First-principles data

Compound & Case & Theory & Remark & Desorption energy of the gaseous product [eV] \\
\hline
amorphous SiO$_2$ with a surface OH concentration of 4.1 × 10¹⁴ cm⁻² & etch step (*O)3Si(OH) + H2O(g) + H2O(g) → (*O)2Si(OH)2 + *OH + H2O(g) (H2O breaking the Si-O back bond, with a second H2O as the proton's relay), Si site with initial Si-O bond lengths of 1.60, 1.63, 1.64 and 1.64 Å, cleavage of the 1.64 Å bond, 1.45 nm² surface cell & r2SCAN+rVV10 & not checked against measurements; a better way to the gas may need less; one patch of a glass that a learned potential made; one site of one small amorphous model; the surface is metastable, as it has a lower form & 0.42 \\